Calculated properties

Q: What does DFT-r2SCAN give for a Zn atom (bonded to 5 O; 2.50 Å from the defect) at an O vacancy (charge +2; the missing O was bonded to 2 In and 2 Zn; nearest metals In at 2.0 Å, Zn at 2.5 Å, In at 2.6 Å, Zn at 3.1 Å and Zn at 3.3 Å) in low-density a-InGaZnO4 (ρ = 5.53 g/cm³) (remark: such values missed their lab check; a learned potential made the glass; includes a lasting rearrangement of the glass)?
A: The ⁶⁷Zn C_Q is -16.5 MHz and the EFG tensor asymmetry is 0.46.